PBE+D3 gives a (10-10) slab of K3P in P63/mmc (9.9 Å thick) (remark: doubtful: it includes the strain energy of another functional's geometry) a specific surface energy of 0.50 J/m^2. GGA-PBEsol gives a neutral N vacancy (next to 1 Ge and 3 Si) in SnGeSi4N8 in R3m (28-atom cell) (remark: doubtful) a total magnetic moment per cell of 0.132 μ_B and a maximum local spin moment of 0.017 μ_B. MACE-MPA-0 (machine-learned potential) predicts that a (0001) slab of low quartz (SiO2) (5.5 Å thick) has a specific surface energy of 2.20 J/m^2. Measurements on SiO2 (quartz, P3121) find a mean surface energy of 0.78 J/m² (powder). r²SCAN predicts that a (111) slab of L12 SnPd3 (13.8 Å thick) has a mean nearest-neighbour distance of 2.802 Å, a vertical distance between the film's topmost and bottommost nuclei of 11.55 Å and a minimum interatomic distance of 2.773 Å. r²SCAN predicts that a sheet of 4Hb-TaSe2 in P63/mmc (1 layer) has a theoretical energy band gap of 0.00 eV. In the lab, bulk TaSe2 (phase not stated) shows a band gap of 0 eV (a metal, no gap). PBE+D3(BJ) predicts that Se in P3121 has a length of lattice vector a of 4.069 Å and a c-axis length of 5.131 Å. Experimentally, it has a = 4.364, c = 4.959 Å (hexagonal, 299 K, X-ray diffraction). GGA-PBE predicts that the (10-10) surface of NbMn in R-3m (6.0 Å film) (remark: doubtful) has a density of states within about 0.2 eV of the Fermi energy of 1.258 states/eV per atom. GGA-PBEsol gives a (010) slab of ordered Sn0.8Ge0.2S0.6Te0.4 in R3m (8.3 Å thick) an electron affinity χ of 3.83 eV.